DFT results

Compound; Case; Theory; Remark; Result
InGaZnO4 in a low-density amorphous state at 4.75 g/cm³; O atom (bonded to 1 In, 1 Ga and 1 Zn at 1.78 to 2.07 Å), quenched structure 3, no defects; DFT (r2SCAN); "such values missed their lab check; a learned potential made the glass; the sign means little, as η is near 1"; "¹⁷O quadrupole coupling constant (C_Q) 4.74 MHz; quadrupole asymmetry parameter η 0.96"
hydroxylated (101) face of α-cristobalite SiO2 with 4.9 OH nm⁻² present as single silanols; band of the O-H stretch of OH bonded to Si (2 modes per cell) at the reacting site before the step Hf-O-H* + ZrCl4 → Hf-O-ZrCl3* + HCl (earlier: HfCl4 binds at O-H and loses Cl as HCl, then H2O replaces the grafted group's Cl with OH, releasing HCl (three times)), simulation cell of 1.6 nm²; rev-vdW-DF2; such values missed their lab check in r2SCAN+rVV10; intensity-weighted ⟨ν̃_harm⟩ 3644 1/cm
a-HfO2 with a surface OH coverage of 6.7 per nm²; "reaction [C6H6N]* + HfI4 → I* + [C6H6N]HfI3 at a full inhibitor layer of aniline (bound by aniline + OH* → C6H6N* + H2O; 4.2 per nm²), less one molecule per cell,, 1.19 nm² supercell, gas pressure 10 Pa"; transition-state theory on rev-vdW-DF2//r2SCAN+rVV10; "not checked against measurements; from a constrained structure, not a true saddle; in the adsorbed product the ligand only bridges to the surface; one patch of a glass that a learned potential made; the constraint may raise the top; with estimated vibrations"; log10 of the reverse rate constant in s⁻¹ at 250 °C 10.4
Co-doped Σ7 (21-30)[0001] symmetric tilt grain boundary of hcp Ru; area per solute atom of 0.61 nm²; DFT (PBEsol); the same calculation in r2SCAN missed its lab check; impurity segregation energy from substitutional solution in bulk ruthenium, energetically most favourable site (negative if bound) -0.46 eV
CuInP2S6-type monolayer CuInP2S6; biaxial strain ε = +4%, zero polar displacement, lattice fixed to that of the polar phase; DFT (LDA); not checked against measurements; energy difference from the polar phase 326.38 meV per 10-atom cell
Si(110), with one H on each top Si atom; "etch step (*Si)(*SiH)SiCl2 + Cl2(g) → (*SiH)SiCl3 + *SiCl (Cl2 breaking the Si-Si back bond; once the site has reacted with 1 HCl), 1.25 nm² cell"; transition-state theory on HSE06-D3(BJ)//r2SCAN+rVV10; "r2SCAN+rVV10 missed its lab check on barriers; a lower path may exist"; "common logarithm of the rate in s⁻¹ per empty site for crossing the barrier from the gas at 1 Torr and 25 °C -15.9; common logarithm of the rate in s⁻¹ per empty site for crossing the barrier from the gas at 1 Torr and 250 °C -8.0; common logarithm of the rate in s⁻¹ per empty site for crossing the barrier from the gas at 1 Torr and 600 °C -3.6; log10 of the elementary-step rate constant in s⁻¹ from the adsorbed state at T = 25 °C -9.8; log10 of the elementary-step rate constant in s⁻¹ from the adsorbed state at T = 250 °C -0.5; log10 of the elementary-step rate constant in s⁻¹ from the adsorbed state at T = 600 °C 4.5"
clean Mo(110); reaction HfCp2Cl2 → Hf(C5H5)2Cl* + Cl* (HfCp2Cl2 = dichlorobis(cyclopentadienyl)hafnium), 1.12 nm² supercell, gas pressure 10 Pa; transition-state theory on rev-vdW-DF2//r2SCAN+rVV10; "this method missed its lab check on sticking probabilities; an upper limit; no saddle was found; with estimated vibrations"; "log10 of net reaction events per site per second at 150 °C, disregarding competing reactions 4.1; log10 of net reaction events per site per second at 250 °C, disregarding competing reactions 4.1; log10 of net reaction events per site per second at 350 °C, disregarding competing reactions 3.8; log10 of net reaction events per site per second at 450 °C, disregarding competing reactions 1.7"